First-principles data

- PtTl<sub>2</sub>SiS<sub>4</sub> in No. 140: r²SCAN+rVV10 V/N 23 Å³/atom
- MgBa<sub>3</sub>GeN<sub>4</sub> in No. 52: r2SCAN V/N 19 Å³/atom
- TaMo in Cmmm: r2SCAN V/N 17 Å³/atom
- Ti8Si in I4/mmm: r2SCAN V/N 16 Å³/atom
- SnPd<sub>2</sub>YCaLi<sub>2</sub>Sb in No. 115: r²SCAN+rVV10 V/N 19 Å³/atom
- CaGeN<sub>2</sub> in No. 19: r2SCAN V/N 13 Å³/atom
- GaSb in No. 55: r²SCAN+rVV10 V/N 29 Å³/atom
- Rb2ZrAs2 in Ibam: r2SCAN V/N 37 Å³/atom
- Nb<sub>2</sub>ZnMgN<sub>4</sub> in No. 160: r2SCAN V/N 11 Å³/atom
- Cu2Zn3O5 in I-4m2: r²SCAN+U V/N 11 Å³/atom
- Zn<sub>2</sub>Cu<sub>4</sub>Sr in No. 14: r2SCAN V/N 16 Å³/atom
- WNa<sub>4</sub>O<sub>5</sub> in No. 2: r2SCAN V/N 12 Å³/atom